DFT results

Formula; Space group; System; Method; Remark; Defect formation enthalpy ΔH_f [eV]
WTi₂SiC₄; Pm; neutral tungsten-site vacancy (site 2 of 2), 32-site supercell, all Δμ = 0 relative to the elemental phases; r2SCAN+SOC; doubtful: it includes the strain energy of another functional's geometry; 3.2